Computed values

aqueous oxidation of the Si-Si bond of SiH(OH)-SiH2 in the ring SiH(OH)(SiH2)4 (a cluster model of amorphous silicon) by H2O2, 3 further explicit waters, etchant at 1 mol/L, multistep oxidation / ωB97M-V/C-PCM//B3LYP-D4 (remark: this method missed its lab check) / Gibbs energy change ΔG for forming the prereaction complex from the separated reactants at 25 °C 26.5 kJ mol⁻¹ / Gibbs free energy of the first transition state (Si-O bond formation and 3 H transfers) relative to the separated reactants at 25 °C 81.1 kJ mol⁻¹ / G(adduct intermediate) − G(separated reactants) at 25 °C 65.4 kJ mol⁻¹ / ΔG(25 °C) for separated reactants → TS2 (Si–Si and O–O cleavage with Si–O formation and H transfer) 85.0 kJ mol⁻¹ / ΔG(separated reactants → product complex) at 25 °C -511.7 kJ mol⁻¹